Q: What does PBEsol give for Zr4CoCu [No. 65]?
A: The volume is 18.1 Å³ per atom.